crystal, system, functional, remark, relative energy of La at this site vs. the film center (negative if more stable here) [eV per La]
"slab model of the tetragonal HfO₂ (101) surface (P42/nmc, free-standing, 6 cation layers)", "indexed on a 3.6 × 3.6 × 5.2 Å cell, bare, doped with 1 La for Hf and 1 interstitial H per 45 Å² cell, dopants in the outermost cation layer", one-shot HSE06 on r²SCAN+rVV10 orbitals and geometries, the same calculation in r2SCAN+rVV10 missed its lab check; the doped film is only metastable; the doped film is only metastable with the dopants in the middle, -3.059